DFT results

Compound & Method & Step-foot site energy referenced to the terrace [eV] \\
\hline
single Cr atom adsorbed at an A-type, square-microfaceted step of Au(111) & RPBE & -0.668 \\
single Rh atom adsorbed at an A-type, square-microfaceted step of Os(0001) & RPBE & -1.160 \\